First-principles data

GeIBr, sheet | PET-OMAD-S (machine-learned potential) (remark: doubtful: the cell and its end members may not have kept one structure) | mixing energy relative to isostructural GeI₂ and GeBr₂ sheets: 2.055 meV/atom